Calculated properties

crystal	case	method	charge-state transition level (+/-) referenced to the VBM [eV]	charge-state transition level (+/-) under the CBM [eV]
cotunnite-type CaH$_{2}$	native H interstitial ($\mathrm{H_{i}}$)	HSE06 hybrid DFT	2.44	1.61